Simulation summary

Q: What does PBEsol ΔSCF on r²SCAN+rVV10 geometries give for an O atom (in C6H20GeHfN3O3; bonded to H and Ge; donating an H bond to N; one of 2 alike) of the adsorbed product of the step Ge-O-H* + Hf(NMe2)4 → Ge-O-Hf(NMe2)3* + HNMe2 (earlier: GeCl4 binds at O-H and loses Cl as HCl, then H2O replaces the grafted group's Cl with OH, releasing HCl (three times)) on silanol-terminated SiO2 (α-cristobalite, (101) face) with 4.9 single ≡Si–OH sites per nm² (coverage 0.61 per nm²) (remark: its lab check passed, but had no case like this; the product may have lower forms)?
A: The O 1s core-level binding energy (CLBE, from the surface's pre-adsorption vacuum level, aligned to one measured peak) is 537.16 eV and the ΔBE(O 1s) vs. the substrate peak is -0.78 eV.